Within rev-vdW-DF2, H_ad on the Si-terminated Mo₃Si(110) slab already carrying 17.7 Mo adatoms per nm² (A = 1.35 nm²) is found to have a nearest surface Mo distance from adsorbate H of 1.93 angstrom.